Simulation summary

* VIr (C2/m, no. 12): r2SCAN density of states within about 0.4 eV of the Fermi energy 1.024 states/eV per atom
* Ta3Nb5Pt2 (Amm2): PBEsol density of states within about 0.4 eV of the Fermi energy 1.023 states/eV per atom, VRH shear modulus G 54.62 GPa, modulus of elasticity (Hill average) 150.8 GPa, maximum zone-centre phonon frequency ω_max of the modelled cell 231.8 1/cm, energy of mixing ΔE_mix (reference states: Ta₄Pt and Nb₄Pt, both in space group Fmmm) 2.204 meV/atom, Voigt-Reuss-Hill Poisson ratio ν_VRH 0.380
* RuRhAu₂ (F222, no. 22): optB86b-vdW density of states within about 0.4 eV of the Fermi energy 1.337 states/eV per atom
* SnIn₄Te₇ (P3̄m1, no. 164): r2SCAN+rVV10 density of states within about 0.4 eV of the Fermi energy 0.287 states/eV per atom
* Zr₅TiN₆ (P6̄m2, no. 187): MS-PBEl density of states within about 0.4 eV of the Fermi energy 0.288 states/eV per atom
* Pt₃O₈ (R3̄, no. 148): r2SCAN+D3(BJ)-ATM density of states within about 0.4 eV of the Fermi energy 0.590 states/eV per atom
* La₅YAu₄In₂ (I4mm, no. 107), on the lattice of La5YAu4Ag2: r2SCAN (remark: doubtful: the average over energy may be far from the value at the Fermi level itself, and can even change the other way) density of states within about 0.4 eV of the Fermi energy 0.785 states/eV per atom
* Hf₆Mn₃Ni₂Ir (Immm, no. 71): LDA density of states within about 0.4 eV of the Fermi energy 0.716 states/eV per atom